Computed values

| Formula | Symmetry | System | Theory | Typical spacing from one indium atom to the closest other indium atom [Å] | Typical separation of In from its nearest Ti neighbour [Å] | Typical separation of In from its nearest Si neighbour [Å] | Typical spacing from one titanium atom to the closest other titanium atom [Å] | Typical separation of Ti from its nearest Si neighbour [Å] | Typical spacing from one silicon atom to the closest other silicon atom [Å] |
|---|---|---|---|---|---|---|---|---|---|
| TiSi2 | Fddd | randomly placed In atoms on Si sites, 2.9 per 100 lattice sites, or 4% of the Si sites | PBEsol | 4.89 | 2.66 | 2.66 | 3.13 | 2.54 | 2.52 |